crystal	symmetry	system	functional	remark	result
CoSi	P213	interstitial Co	RPBE	not checked against measurements	effective E_f of the defect in stoichiometric material at 300 °C 4.06 eV
t-phase Hf₀.₅Zr₀.₅O₂ (P42/nmc) with 6.25% Mg (cation-site basis) and 3.12% compensating O vacancies (O-site basis)	-	in-plane cell vectors of the polar phase's (001) plane scaled by +2% biaxial strain, own orientation of lowest energy, one special quasi-random Hf₁₅Zr₁₅Mg₂O₆₂ cell	r2SCAN+rVV10	the tetragonal cell is distorted, and is tetragonal only on average	mean Born charge of magnesium 2.26 e; mean Born charge of hafnium 5.15 e; mean Born charge of zirconium 5.27 e; mean Born charge of oxygen -2.59 e
Rh(CH3C(O)CHC(CH2)O)(C2H4)2 adsorbed on Rh(111) precovered with 15.9 Si per nm²	-	supercell area of 1.57 nm²	optB88-vdW//rev-vdW-DF2	the same calculation in rev-vdW-DF2 missed its lab check on clean surfaces; it binds differently on the clean surface	weakening of adsorption relative to the clean surface (positive if weaker) 0.35 eV
gas-phase dissociation SiMe3(Me-amd) → SiMe3 + Me-amd	-	Me-amd: N,N'-dimethylacetamidinato	ωB97M-V//ωB97X-D3(BJ)	not checked against measurements	bond dissociation energy at 0 K 4.19 eV
bare W(110) versus amorphous SiO2 with 4.1 OH per nm²	-	initial uptake of HfCl4 after the inhibitor pyrrole (100 Pa; a full layer wherever it stays), precursor at 10 Pa	transition-state theory on optB88-vdW//r2SCAN+rVV10 (no better than guessing on published processes)	r2SCAN+rVV10 missed its lab check on sticking probabilities; first steps on ideal surfaces, not a film's selectivity; one patch of a glass that a learned potential made; the slab has a lower form; this approach missed its lab check on selectivity; uptake on SiO2 is rough; uptake on W(110) may be too low	log10[uptake rate on W(110) / uptake rate on SiO₂] at 150 °C -14.1; log10[uptake rate on W(110) / uptake rate on SiO₂] at 250 °C -12.5; log10[uptake rate on W(110) / uptake rate on SiO₂] at 350 °C -11.2
a-InGaZnO (In:Ga:Zn = 1:1:4)	-	Zn atom (bonded to 3 O and 1 H; to 4 O without the defect; 1.77 Å from the defect) at an O vacancy holding one H (charge +1; as H on metal; the missing O was bonded to 4 Zn; nearest metals Zn at 2.0 Å, Zn at 2.0 Å, Zn at 2.0 Å, Zn at 3.0 Å and Zn at 3.4 Å)	HSE06 on r2SCAN geometries	such values missed their lab check; a learned potential made the glass	QCC C_Q for Zn-67 -13.2 MHz
dissociation of adsorbed CH₂OH into adsorbed CHOH and H on Ru(0001)	-	-	rev-vdW-DF2	this method missed its lab check	energy barrier for the surface reaction from the adsorbed initial state 0.27 eV
transformation of W(O)₂(OH)(OW(O)₂(OH)) into W(O)₂(OH)(OS(O)₂(OH)) by aqueous H₂SO₄ with release of W(O)₂(OH)₂	-	un-ionized molecules at 1 M in pure water, without explicit solvation	DLPNO-CCSD(T)/CBS//B3LYP-D4 plus ωB97M-V/SMD solvation	checked against only a few measurements	Gibbs free energy of reaction at 25 °C 32.3 kJ mol⁻¹